formula; space group; system; functional; remark; result
MgSc2V2Cd; Cmmm; +1.6% biaxial strain in the (001) plane; PBE; -; "near-Fermi-level density of states (DOS, window half-width ≈ 0.2 eV) 0.661 states/eV per atom; total energy per atom referenced to zero strain 1.905 meV/atom; average in-plane stress (tensile positive) 1.032 GPa"
B2 PdMn; Pm-3m, cubic; -; r²SCAN; not the ground state; "near-Fermi-level density of states (DOS, window half-width ≈ 0.2 eV) 0.464 states/eV per atom; mean carrier speed at the Fermi energy 7.273 10⁵ m/s; spin polarization ratio near the Fermi energy -35.49 %; stiffness matrix element C11 110.0 GPa; stiffness matrix element C12 155.0 GPa; stiffness matrix element C44 79.73 GPa"
CSi5; P3m1; -; LDA; -; "near-Fermi-level density of states (DOS, window half-width ≈ 0.2 eV) 0.113 states/eV per atom; shear modulus (VRH average) 64.09 GPa; Young's modulus (Voigt–Reuss–Hill average) 160.7 GPa; stiffness matrix element C11 175.2 GPa; stiffness matrix element C12 54.71 GPa; stiffness matrix element C13 66.22 GPa"
PbLaSn2O6; R32, rhombohedral; -; AM05; -; near-Fermi-level density of states (DOS, window half-width ≈ 0.2 eV) 0.136 states/eV per atom